First-principles data

When In6P3AsSb2 (No. 156) is calculated with M06-HF, the calculated smallest direct gap is 4.214 eV.
We ran DFT (r2SCAN) on LiAgCrO4 (No. 82) (+1.2% uniaxial strain along [001]) and found that its onset of strong absorption (10 per μm) is 1.958 eV, its reflectance at 589 nm is 29.32 %, its refractive index at 589 nm is 3.096, its extinction coefficient at 589 nm is 0.862, its refractive index at 193 nm is 1.797 and its extinction coefficient at 193 nm is 0.969.
When MgTi3Fe4 (No. 166) is calculated with PBEsol+SOC, the density of states within about 0.2 eV of the Fermi level is 0.938 states/eV per atom, the largest spin moment on one atom is 0.897 μB and the largest orbital moment on one atom, in size is 0.050 μB.
When Sr2TiPt4Ga3 (P-4m2) is calculated with DFT (PBEsol), the density of states within about 0.2 eV of the Fermi level is 0.672 states/eV per atom.
We ran PET-OMat-S (machine-learned potential) on YRh2B2C (No. 139) (at 10 GPa) and found that its lowest optical phonon at the zone centre (negative if imaginary) is 98.39 cm⁻¹.
When VSnO2 (No. 166) is calculated with MACE-MPA-0 (machine-learned potential) (remark: without LO-TO splitting), the highest zone-center phonon is 421 cm⁻¹.
When Hf3Zr3CoBi2 (No. 189) (+1% biaxial strain in the (0001) plane) is calculated with TPSS, the density of states within about 0.2 eV of the Fermi level is 0.719 states/eV per atom.
When RuCo6 (C2/m) (+0.5% biaxial strain in the (100) plane) is calculated with DFT (PBEsol) (remark: doubtful), the magnetic moment is 1.31 μB per atom.